Simulation summary

When Ti2InAl3 in Cmmm is calculated with hybrid DFT (HSE06), the DOS near E_F (about ±0.2 eV) is 0.305 states/eV per atom.
When L21 NbRu2Al is calculated with vdW-DF-cx, the DOS near E_F (about ±0.2 eV) is 0.081 states/eV per atom.
We ran MS1 on Cd3BeN2O in P4/mmm, tetragonal and found that its DOS near E_F (about ±0.2 eV) is 0.089 states/eV per atom.
We ran WC on Mg2SbH in P4/nmm, tetragonal and found that its DOS near E_F (about ±0.2 eV) is 0.100 states/eV per atom.
We ran DFT-PBEsol on Sr2AuSi (strontium gold silicide) in Amm2, orthorhombic and found that its DOS near E_F (about ±0.2 eV) is 0.561 states/eV per atom, its mean Fermi velocity ⟨v_F⟩ is 3.561 10⁵ m/s, its G_VRH is 20.89 GPa, its Hill Young's modulus E_H is 53.99 GPa, its unscreened plasma energy averaged over polarisation directions is 2.849 eV and its mean ρ_0 × λ over crystal directions is 26.74 10⁻¹⁶ Ω m².
We ran DFT-PBEsol on CaZr2Pd2 in I4/mmm and found that its DOS near E_F (about ±0.2 eV) is 0.591 states/eV per atom, its G_VRH is 28.80 GPa, its Hill Young's modulus E_H is 78.42 GPa, its C11 is 149.5 GPa, its C12 is 61.26 GPa and its C13 is 81.07 GPa.
We ran DFT (r2SCAN) on Ba2IrO4 (barium iridium oxide) in I4/mmm, tetragonal (-1% biaxial strain in the (110) plane) and found that its DOS near E_F (about ±0.2 eV) is 0.498 states/eV per atom, its E(ε) − E(0) is 2.139 meV/atom and its direction-averaged in-plane stress σ_ip (positive for tension) is -2.308 GPa.
We ran optB88-vdW+SOC on intermetallic YPb in Cmcm, orthorhombic and found that its DOS near E_F (about ±0.2 eV) is 0.619 states/eV per atom.